DFT results

Within r2SCAN, a neutral iridium-on-arsenic antisite in SrIr6SiAs3 in P-6m2 (simulation box of 33 atoms) is found to have an average outward movement of the atoms coordinating the defect site of 0.059 Å and a maximum host-atom displacement of 0.093 Å.